DFT results

| Crystal | System | Method | Remark | Result |
|---|---|---|---|---|
| TS for inward diffusion of C into FM Co(0001) | 2.1 carbon atoms nm⁻², on the path linking the energetically preferred shallow (≤ 2.15 Å) and deeper (2.15–4.3 Å) subsurface positions | rev-vdW-DF2 | - | C vib. freq. (fixed host, lower of 2 modes ⊥ to path) 748 1/cm; higher of the two C vibrational frequencies perpendicular to the path (host atoms fixed) 762 1/cm |
| one carbon atom introduced into the amorphous Ta4N structure | one cell, most favorable site, Ta–2.16/2.18/2.19/2.22/2.25/2.28 Å | r²SCAN | a most stable site has a host atom moved to another place, and a lower one may have been missed; a learned potential made the glass | lowest of the three C vibrational frequencies with host atoms fixed 553 1/cm; partial-Hessian vibrational frequency (only the C atom displaced, middle of three modes) 607 1/cm; vibration frequency of the stiffest of the three carbon modes in a static host 644 1/cm |